First-principles data

rev-vdW-DF2 gives MoCp2Cl2 adsorbed on Mo(110) precovered with 1.7 (Cp) per nm² (simulation cell of 1.75 nm² in the surface plane) (remark: an adsorbed state may be short-lived) a longest molybdenum-chlorine bond length in the adsorbate of 2.62 Å.